Within transition-state theory on optB88-vdW//r2SCAN+rVV10 (no better than guessing on published processes), the initial uptake of GeCl4 with no inhibitor on hydrogen-terminated germanium (100) (2×1, one hydrogen per dimer atom) compared to amorphous SiO2 with 4.1 OH groups per square nanometer (10 Pa precursor partial pressure) (remark: r2SCAN+rVV10 missed its lab check on sticking probabilities; first steps on ideal surfaces, not a film's selectivity; one patch of a glass that a learned potential made; the limits are for a further step that takes 1 s or no time; the reference surface relaxed to a lower form; the slab has a lower form; this approach missed its lab check on selectivity; uptake on H-terminated Ge is rough; uptake on SiO2 may be too high) is found to have a lower limit of log₁₀[r_uptake(H-terminated Ge)/r_uptake(SiO2)] at 400 °C of -2.6, a lower limit of log₁₀[r_uptake(H-terminated Ge)/r_uptake(SiO2)] at 500 °C of -3.8, a lower limit of log₁₀[r_uptake(H-terminated Ge)/r_uptake(SiO2)] at 600 °C of -4.6, an upper limit at 400 °C of log10(uptake rate on H-terminated Ge / uptake rate on SiO2) of 0.8, an upper limit at 500 °C of log10(uptake rate on H-terminated Ge / uptake rate on SiO2) of 0.8 and an upper limit at 600 °C of log10(uptake rate on H-terminated Ge / uptake rate on SiO2) of 0.8.